First-principles data

We ran vdW-DF2 on the (100) surface of ZrPdSn (space group Pnma) (13.0 Å film) and found that its work function is 4.7 eV.
When Zr3CrSe6 (space group R-3, rhombohedral) is calculated with DFT-HSE06, the largest local spin magnetic moment μ_spin is 3.894 μ_B.
We ran DFT-r2SCAN on a neutral vacancy on the C sublattice (site 3 of 3) in Zr8C3N5 (space group Cm, monoclinic) (48-atom supercell) and found that its average nearest-neighbor outward relaxation at the defect site is 0.104 Å and its largest displacement of a host atom is 0.116 Å.
We ran r²SCAN+rVV10 on Lu3Te2SeH3 (space group R32, rhombohedral) and found that its directional harmonic mean hole mass ⟨1/mh*⟩⁻¹ is 0.195 m_0.
We ran DFT-HSE06 on Bi3InS6 (space group Cmc21) and found that its calculated width of the largest electronic gap close to EF is 2.221 eV and its calculated ε(lowest unoccupied) − ε(highest occupied) is 2.221 eV.
When YS2 (space group P-1) is calculated with DFT-HSE06, the B0 is 75 GPa.
We ran PET-MAD-S 1.6+D3(BJ) (machine-learned potential) on Li2TeI6 (space group R-3, rhombohedral) and found that its B0 is 14 GPa.
When Y2ZnIn (space group P4/mmm) is calculated with DFT-PBEsol, the Debye temperature ΘD from the average sound velocity is 277.5 K.
When a neutral O vacancy in Ba2SnTiO6 (space group Fm-3m) (40-atom cell) is calculated with DFT-r2SCAN, the calculated width of the largest electronic gap close to EF is 1.947 eV and the calculated ε(lowest unoccupied) − ε(highest occupied) is 1.947 eV.
We ran PBEsol+DMFT on Au substituting for Pt in L12 CrPt3 (1 out of 24) and found that its largest persistent d-electron local moment in the paramagnet is 3.620 μ_B and its maximum equal-time d-shell moment is 3.842 μ_B.
We ran rev-vdW-DF2 on P substituting for In in zinc-blende indium nitride (1 out of 16) (remark: doubtful: it includes the strain energy of another functional's geometry) and found that its substitutional energy is -0.2 eV.
When a neutral vacancy on the Sn sublattice in Cd2SnBr6 (space group C2/m, monoclinic) (36-atom supercell) is calculated with revPBE0 (remark: doubtful), the calculated width of the largest electronic gap close to EF is 2.308 eV.